DFT results

TaNb3As2Bi2 (space group Pmm2), +4.5% uniaxial strain along [001] by MACE-MPA-0 (machine-learned potential) => strain energy 8.279 meV/atom, axial stress under uniaxial loading (tensile positive) 2.867 GPa
CoO8Si2Sr3 (space group C2/c, monoclinic) by PBE+U => total magnetic moment per atom 0.2 μB/atom
Ba2FeTaO6 (space group P4/mmm) by PET-OMat-S (machine-learned potential) (remark: without LO-TO splitting) => highest optical phonon frequency at Γ 689 cm-1
PSbScV (space group P63mc, hexagonal) by SCAN (remark: doubtful) => electronic density of states near the Fermi level (within about 0.2 eV) 0.291 states/eV per atom
AgCl2Li (space group R-3m, rhombohedral), uniaxially strained by +0.5% along [0001] by PBEsol => strain averaged over the two transverse directions -0.224 %
Fe3TlS3 (space group P63/m) by PW91 => electronic density of states near the Fermi level (within about 0.4 eV) 0.520 states/eV per atom, degree of spin polarisation around EF 9.25 %, largest single-site spin moment (m_max) 1.956 μB
hexagonal GeSb4Te7, (0001) plane strained biaxially by -2.4% by rVV10 (remark: without LO-TO splitting) => highest optical phonon frequency at Γ 167 cm-1
S3Se2Te2Zn7 (space group Imm2, orthorhombic) by PBEsol+D3(BJ) => electron band mass 0.10 m0